r2SCAN+rVV10 gives HF-adsorbed β-Si3N4(0001) (rearranged, initially clean, 4.7 molecules/nm²) (1.50 nm² cell) (remark: a rebuilt layer, which a real surface needn't reach) a mean Bader charge (added H bonded to 1 N) of 0.42 e and a mean H-N bond length (added H bonded to 1 N) of 1.013 Å.